Simulation summary

r2SCAN gives Mg₂Ir₂In [P4/mbm, No. 127] an absolute value of the nuclear quadrupole coupling constant of indium of 581 MHz and a highest In NQR frequency of 96.9 MHz.

r2SCAN+rVV10 gives CsCuHgCl4 [P21/m] an absolute value of the nuclear quadrupole coupling constant of copper of 45.4 MHz and a highest Cu NQR frequency of 23.5 MHz.

r2SCAN gives LiCa2FeN2 [P42/mnm] an absolute value of the nuclear quadrupole coupling constant of calcium of 2.02 MHz, a highest Ca NQR frequency of 0.432 MHz, an EFG Vzz (Fe) of -18.8 ×10²¹ V/m², a quadrupole asymmetry parameter for iron of 0.11, an EFG Vzz (N) of -1.58 ×10²¹ V/m² and a quadrupole asymmetry parameter for nitrogen of 0.56.

r2SCAN gives SrRu₂B₂ [I4/mmm, No. 139] an absolute value of the nuclear quadrupole coupling constant of ruthenium of 187 MHz, a highest Ru NQR frequency of 56.1 MHz, an EFG Vzz (B) of 1.82 ×10²¹ V/m², a quadrupole asymmetry parameter for boron of 0.00, an absolute value of the nuclear quadrupole coupling constant of boron of 1.79 MHz and a highest B NQR frequency of 0.894 MHz.